Calculations on a Ga atom (bonded to 5 O; to 4 O without the defect; 2.51 Å from the defect) at interstitial H (charge -1; as a hydroxyl; nearest metals Zn at 2.4 Å, Zn at 2.4 Å, Ga at 2.5 Å, In at 2.9 Å and Ga at 2.9 Å) in InGaZnO4 (amorphous, low density, 5.53 g/cm³) with r²SCAN (remark: such values missed their lab check; a learned potential made the glass; metals trap two of the electrons, and in HSE06 such forms are almost never as stable as charge +1; includes a lasting rearrangement of the glass) yield a ⁷¹Ga quadrupolar coupling constant C_Q of 21.0 MHz and an electric-field-gradient (EFG) asymmetry η of 0.88.